Formula & Space group & System & Theory & Remark & ΔEf [eV] \\
\hline
Ge5Si9 & C2 & neutral Ge vacancy (site 1 of 3), 28-atom cell, Si-rich & PBE & - & 3.54 \\
Cu3PS4 & Pmn21 & neutral H interstitial, 32-atom cell, from the pure elements & PET-OMat-S (machine-learned potential) & - & 1.15 \\
Hg2Cd5SeTe6 & Imm2 & neutral Cd_Hg defect, 28-site supercell, all Δμ = 0 relative to the elemental phases & MACE-MPA-0 (machine-learned potential) & - & -0.61 \\
NbTi3CN3 & R3m & neutral N_C defect, 32-site supercell, all Δμ = 0 relative to the elemental phases & r²SCAN & doubtful: it includes the strain energy of another functional's geometry & -1.43 \\
MoTi4N5 & C2/m & neutral V_Ti defect (site 2 of 2), 30-site supercell, all Δμ = 0 relative to the elemental phases & MACE-MPA-0 (machine-learned potential) & - & 3.29 \\
NiFeBa4O8 & Pc & neutral V_O defect (site 4 of 8), 28-site supercell, all Δμ = 0 relative to the elemental phases & PBE & - & 1.25 \\
β-V2Mn2O7 & - & neutral Vac_O defect (2-fold site), 33-site supercell, all Δμ = 0 relative to the elemental phases & PBE & - & 3.97 \\
ordered AgAl0.5Ga0.5S2 & I-4 & neutral V_Ga defect, 32-site supercell, all Δμ = 0 relative to the elemental phases & MACE-MPA-0 (machine-learned potential) & - & 4.32 \\
WSeTe & - & neutral Te_Se defect in a sheet, 36-site supercell, all Δμ = 0 relative to the elemental phases & PBEsol & doubtful: it includes the strain energy of another functional's geometry & 0.59 \\
NbZrC2 & R-3m & neutral V_Zr defect, 28-site supercell, all Δμ = 0 relative to the elemental phases & PBEsol & - & 7.00 \\
ordered MoSe1.75Te0.25 & P3m1 & neutral Te_Mo defect (site 4 of 4), 48-site supercell, all Δμ = 0 relative to the elemental phases & PBE+D3(BJ) & - & 5.15 \\
Pt2SnS6 & P-3m1 & neutral Pt_i defect, 36-site supercell, all Δμ = 0 relative to the elemental phases & PBE+D3(BJ) & - & 1.19 \\
orthorhombic PtSi & Pnma & neutral C_i defect, 32-atom supercell, Si-rich conditions & PBEsol & - & 3.97 \\
ordered TiTa0.5Nb0.5C2 & P2/m & neutral V_Nb defect, 32-site supercell, all Δμ = 0 relative to the elemental phases & AM05 & doubtful: it includes the strain energy of another functional's geometry & 6.77 \\
WC-type NbN & - & neutral B_i defect, -0.8% biaxial (0001) strain, 36-atom supercell, N-rich conditions & r²SCAN & - & 4.71 \\
ordered Sn0.875Si0.125 & P-43m & neutral V_Si defect, 32-atom supercell, Sn-rich conditions & LDA & - & 0.98 \\